BaScTe3 in C2/m | WC (remark: doubtful: it includes the strain energy of another functional's geometry) | formation energy per atom -1.3 eV atom⁻¹
Sn4Ge5Si7 in P3m1, V_Si^{×} (site 2 of 7), 48-atom cell | DFT-HSE06 | computed energy gap between occupied and unoccupied states 0.000 eV | maximum atom-resolved spin moment 0.000 μ_B